First-principles data

| Formula | Space group | Theory | Remark | ΔE_mix vs. R3̄m Mg₃ZnO₄ and R3̄m Mg₃CdO₄ [meV/atom] |
|---|---|---|---|---|
| Mg9ZnCd2O12 | C2/m | vdW-DF | doubtful: it includes the strain energy of another functional's geometry | 10.26 |